Simulation summary

crystal; symmetry; functional; energy separation between the two highest valence bands [eV]
Cs3Y2BiSe6; #12; r2SCAN+rVV10; 0.12